compound	case	functional	remark	shortest distance from the molecule's Hf to an inhibitor's H [Å]	height of the precursor's Hf above the undisturbed layer's top heavy atom [Å]	net Bader charge of the adsorbed molecule [e]
non-crystalline HfO2 with 6.7 surface OH groups per square nanometer	tetrakis(dimethylamido)hafnium adsorbed on a full inhibitor layer of isopropanol (bound by iPrOH + OH* → C3H7O* + H2O; 5.0 per nm²), less one molecule per cell,, 1.19 nm² cell	r²SCAN+rVV10	one patch of a glass that a learned potential made	3.40	2.1	0.02